First-principles data

Zn3S2Se [P3m1]; hybrid DFT (HSE06); computed widest gap near the Fermi level: 2.748 eV; computed gap between filled and empty levels: 2.748 eV
ordered Ga0.875Al0.125Se0.875S0.125 [P3m1], Si at the Ga position (site 4 of 7), on 1 of 21 sublattice sites; HSE06+D3(BJ) (remark: doubtful: a missing or small moment may come from starting with too little spin, or none); computed widest gap near the Fermi level: 1.400 eV; computed gap between filled and empty levels: 0.000 eV